Calculated properties

At the r2SCAN+rVV10 level, tricarbonyl(trimethylenemethane)ruthenium adsorbed on a full inhibitor layer of aniline (bound by aniline → aniline*; 3.3 per nm²), less one molecule per cell, on amorphous HfO2 with 6.7 × 10¹⁴ F atoms/cm² (lateral cell area: 1.19 nm²) (remark: one patch of a glass that a learned potential made; the slab has a lower form) shows a shortest distance from the molecule's O to an inhibitor's H of 2.31 angstrom, a z(Ru, precursor) − z(top heavy atom, undisturbed layer) of -0.5 angstrom and a Bader net charge of the adsorbate of -0.01 e.